{"formula": "orthorhombic perovskite CsEuBr3", "xc": "DFT (r2SCAN)", "net magnetic moment μ [μB per atom]": 1.40}
{"formula": "HfAuIn", "sg": "F-43m, No. 216", "xc": "DFT (r2SCAN)", "net magnetic moment μ [μB per atom]": 0.00}
{"formula": "ScPdSn", "sg": "P-62c, No. 190", "xc": "DFT (r2SCAN)", "net magnetic moment μ [μB per atom]": 0.00}
{"formula": "SrSeS", "sg": "Ima2, No. 46", "xc": "r2SCAN+rVV10", "net magnetic moment μ [μB per atom]": 0.00}
{"formula": "CsCu3Se2", "sg": "C2, No. 5", "xc": "hybrid DFT (HSE06)", "net magnetic moment μ [μB per atom]": 0.00}
{"formula": "Lu3AgAu2Al3", "sg": "P-62m", "xc": "DFT (r2SCAN)", "net magnetic moment μ [μB per atom]": 0.00}
{"formula": "BrCl", "sg": "Cmcm, No. 63", "xc": "r2SCAN+rVV10", "net magnetic moment μ [μB per atom]": 0.00}
{"formula": "Tm3TiBi5", "sg": "P63/mcm", "xc": "r2SCAN+rVV10", "remark": "4f moments left out", "net magnetic moment μ [μB per atom]": 0.00}
{"formula": "K2FeIO6", "sg": "P-3m1, No. 164", "xc": "r2SCAN+U", "net magnetic moment μ [μB per atom]": 0.00}
{"formula": "ordered Mg0.5Hg0.5", "sg": "Pm-3m, No. 221", "xc": "DFT (r2SCAN)", "net magnetic moment μ [μB per atom]": 0.00}
{"formula": "K3BP2", "sg": "C2/c", "xc": "r2SCAN+rVV10", "net magnetic moment μ [μB per atom]": 0.00}
{"formula": "Li2RhGa", "sg": "Fm-3m", "xc": "DFT (r2SCAN)", "net magnetic moment μ [μB per atom]": 0.00}
{"formula": "CsInP2O7", "sg": "P312, No. 149", "xc": "DFT (r2SCAN)", "net magnetic moment μ [μB per atom]": 0.00}
{"formula": "Ba4Fe4O11", "sg": "Cm, No. 8", "xc": "DFT (r2SCAN)", "net magnetic moment μ [μB per atom]": 0.00}
{"formula": "Ba3Ir4Tl4", "sg": "I-43m, No. 217", "xc": "DFT (r2SCAN)", "net magnetic moment μ [μB per atom]": 0.00}
{"formula": "Pt2GaI5Cl2", "sg": "I41, No. 80", "xc": "r2SCAN+D4", "net magnetic moment μ [μB per atom]": 0.00}
{"formula": "KPF6", "sg": "P-3m1, No. 164", "xc": "r2SCAN+rVV10", "net magnetic moment μ [μB per atom]": 0.00}
{"formula": "MgNiRh2B", "sg": "P4/mbm", "xc": "DFT (r2SCAN)", "net magnetic moment μ [μB per atom]": 0.16}
{"formula": "ErCuSi", "sg": "P63/mmc, No. 194", "xc": "DFT (PBE)", "remark": "4f moments left out", "net magnetic moment μ [μB per atom]": 0.00}
{"formula": "LuF3", "sg": "Pm-3m", "xc": "DFT (r2SCAN)", "net magnetic moment μ [μB per atom]": 0.00}
{"formula": "C7N", "sg": "R-3m, No. 166", "xc": "DFT (r2SCAN)", "net magnetic moment μ [μB per atom]": 0.00}
{"formula": "Li2Y3Mn2Te8", "sg": "P-3m1, No. 164", "xc": "DFT (PBE)", "net magnetic moment μ [μB per atom]": 0.60}
{"formula": "hollandite-type RbV4O8", "xc": "DFT (r2SCAN)", "net magnetic moment μ [μB per atom]": 0.38}
{"formula": "Li2BeF4", "sg": "Pnma, No. 62", "xc": "r2SCAN+rVV10", "net magnetic moment μ [μB per atom]": 0.00}